First-principles data

CaInCuS3 [Cmcm] was studied in MACE-MPA-0 (machine-learned potential), where its shear modulus (VRH average) equals 15.21 GPa, its Young's modulus E in the Hill approximation equals 41.53 GPa, its VRH Poisson's ratio equals 0.365, its longitudinal sound velocity v_l (polycrystalline) equals 4.072 km s⁻¹, its aggregate shear-wave velocity V_S equals 1.875 km s⁻¹ and its Θ_D (elastic) equals 231.2 K.
Within PET-OMat-S (machine-learned potential), YCuSi [P4/nmm, no. 129] is found to have a shear modulus (VRH average) of 55.12 GPa, a Young's modulus E in the Hill approximation of 137.2 GPa, a C11 of 160.8 GPa, a C12 of 37.74 GPa, a C13 of 65.68 GPa and a C33 of 146.1 GPa.
Ba₂SrTlO [P4/mmm, no. 123] was studied in MACE-MPA-0 (machine-learned potential), where its shear modulus (VRH average) equals 20.37 GPa, its Young's modulus E in the Hill approximation equals 51.14 GPa, its C11 equals 52.47 GPa, its C12 equals 21.42 GPa, its C13 equals 26.69 GPa and its C33 equals 61.18 GPa.
Co₄Ga₃Al [R3̄m, no. 166] was studied in MACE-MPA-0 (machine-learned potential), where its shear modulus (VRH average) equals 86.37 GPa, its Young's modulus E in the Hill approximation equals 223.7 GPa, its C11 equals 316.0 GPa, its C12 equals 124.5 GPa, its C13 equals 104.2 GPa and its C33 equals 338.1 GPa.
Sc₂Ni₉Ga [P4/mmm, no. 123] was studied in r²SCAN (remark: doubtful), where its shear modulus (VRH average) equals 81.92 GPa, its Young's modulus E in the Hill approximation equals 212.3 GPa, its C11 equals 249.4 GPa, its C12 equals 126.0 GPa, its C13 equals 144.2 GPa and its C33 equals 233.7 GPa.
Fe₂PtPdNi₂ [P4/mmm, no. 123] was studied in PET-OMat-S (machine-learned potential), where its shear modulus (VRH average) equals 75.94 GPa, its Young's modulus E in the Hill approximation equals 196.6 GPa, its C11 equals 291.9 GPa, its C12 equals 65.47 GPa, its C13 equals 125.4 GPa and its C33 equals 216.8 GPa.
Within GGA-PBEsol, Cs2NaInCl6 [Fm-3m] is found to have a shear modulus (VRH average) of 11.90 GPa, a Young's modulus E in the Hill approximation of 30.17 GPa, a C11 of 42.89 GPa, a C12 of 11.04 GPa and a C44 of 9.78 GPa.
Within GAM, CsBe₂I₅ [C2, no. 5] is found to have a shear modulus (VRH average) of 5.06 GPa, a Young's modulus E in the Hill approximation of 12.90 GPa, a VRH Poisson's ratio of 0.275, a longitudinal sound velocity v_l (polycrystalline) of 2.043 km s⁻¹ and an aggregate shear-wave velocity V_S of 1.137 km s⁻¹.
Within SevenNet-l3i5 (machine-learned potential), VCo₇ [P6̄m2, no. 187] is found to have a shear modulus (VRH average) of 70.02 GPa, a Young's modulus E in the Hill approximation of 183.5 GPa, a C11 of 256.5 GPa, a C12 of 133.5 GPa, a C13 of 86.69 GPa and a C33 of 327.1 GPa.
γ-CsPbI₃ was studied in GGA-PBEsol, where its shear modulus (VRH average) equals 6.31 GPa, its Young's modulus E in the Hill approximation equals 16.31 GPa, its VRH Poisson's ratio equals 0.292, its longitudinal sound velocity v_l (polycrystalline) equals 1.985 km s⁻¹ and its aggregate shear-wave velocity V_S equals 1.075 km s⁻¹.
Within r²SCAN, CdSb₂ [I4₁22, no. 98] is found to have a shear modulus (VRH average) of 16.31 GPa, a Young's modulus E in the Hill approximation of 42.20 GPa, a C11 of 40.14 GPa, a C12 of 30.24 GPa and a C13 of 26.43 GPa.